DFT results

[r²SCAN+rVV10] α-cristobalite SiO₂(101) surface with 4.9 single silanol groups per nm², band of the Hf-N stretch of N bonded to two C and Hf (mixed with the rock of CH3 bonded to N; symmetric N-C stretch of CH3 bonded to N; one mode per cell) at the reacting site after the step O-H* + HfCp(NMe2)3 → O-Hf(NMe2)3* + CpH, 1.6 nm² supercell (remark: such values missed their lab check in r2SCAN+rVV10; the product may have lower forms): harmonic vibrational wavenumber ν̃ = 540 1/cm, harmonic frequency ω of the deuterated analog (D for H) = 477 1/cm
[rev-vdW-DF2] otherwise hydrogen-terminated Si(110) surface, band of the symmetric Ge-Cl stretch of Cl bonded to Ge (mixed with the Ge-Si stretch of Si bonded to Ge and three Si; motion of the slab's own bonds; one mode per cell) at the reacting site after the step GeCl4(g) → GeCl3* + Cl* (at two bonded surface atoms (bare Si and bare Si)), 1.3 nm² supercell (remark: the product may have lower forms; less sure, as it couples to atoms that were held): harmonic vibrational wavenumber ν̃ = 393 1/cm
[PBEsol] hydroxylated monoclinic HfO2(-111), with 2.3 terminal OH and 2.3 bridging OH per nm², band of the skeletal bend at Hf bonded to five O (mixed with the Hf-O stretch of O bonded to C and two Hf; 2 modes per cell) at the reacting site after the step O-H* + Hf(OMe)4 → O-Hf(OMe)3* + MeOH, 1.3 nm² cell (remark: such values missed their lab check in r2SCAN+rVV10; the product may have lower forms; less sure, as it couples to atoms that were held): intensity-weighted average harmonic wavenumber = 328 1/cm
[PBEsol] Mo(110) with no preadsorbed species, band of the B-Cl stretch of Cl bonded to B and two Mo (mixed with the Mo-B stretch of B bonded to two Cl and three Mo; B-Cl stretch of Cl bonded to B and Mo; one mode per cell) at the reacting site after the step BCl3 → BCl2* + Cl*, 1.1 nm² supercell (remark: such values missed their lab check in r2SCAN+rVV10; the product may have lower forms): harmonic vibrational wavenumber ν̃ = 560 1/cm
[rev-vdW-DF2] Ir(111) with no preadsorbed species, band of the rock of CH3 bonded to Al and Ir (the higher in wavenumber of 2 such; one mode per cell) at the reacting site before the step Cl* + AlMe2* → AlMe2Cl (earlier: AlMe2Cl monomer dissociates at its bond to Cl), 1.0 nm² supercell (remark: such values missed their lab check in r2SCAN+rVV10): harmonic vibrational wavenumber ν̃ = 763 1/cm
[r2SCAN] GaN, Li–Fe complex (Li_Ga–Fe_Ga), charge -2, Cs symmetry, local vibrational mode: the 2nd highest of 9, mostly of atoms other than the defect's Li (remark: may lie within the host's longitudinal optical band): ω_harm = 750 1/cm
[PBEsol] β-Si₃N₄(0001) (NH₂: 6.0 nm⁻², NH: 6.0 nm⁻²), band of the rock of NH2 bonded to Si (the higher in wavenumber of 2 such; 4 modes per cell) at the reacting site after the step N-MoF5* + N2H4 → N-MoF4(NHNH2)* + HF (earlier: MoF6 binds at N-H and loses F as HF; one surface proton had also moved), 1.5 nm² supercell (remark: such values missed their lab check in r2SCAN+rVV10; the product may have lower forms): intensity-weighted average harmonic wavenumber = 889 1/cm
[r²SCAN+rVV10] Ru(0001) covered by a quarter monolayer of hcp-hollow O in a (2×2) structure, gain peak (mostly the symmetric C-H stretch of CH3 bonded to N; the lower in wavenumber of 2 such) in the infrared difference spectrum (after less before, reacting groups only, field normal to the surface, 20 cm-1 line width) of the step Hf(NMe2)4 → Hf(NMe2)3* + NMe2*, 1.0 nm² supercell (remark: such values missed their lab check in r2SCAN+rVV10; the product may have lower forms): harmonic vibrational wavenumber ν̃ = 2927 1/cm